DFT results

[HSE06] hexagonal lanthanum oxide [P-3m1, #164], cobalt atom occupying a lanthanum lattice site (Co(La)), charge -2, spin 1, about C1 symmetry, nucleus: Co with 3 O at 1.91 to 2.29 Å and 2 La at 3.08 to 3.10 Å, part of the defect and with the most spin (remark: not checked against measurements): quadrupole coupling eQVzz/h of ⁵⁹Co = 102 MHz, field-gradient asymmetry η = 0.15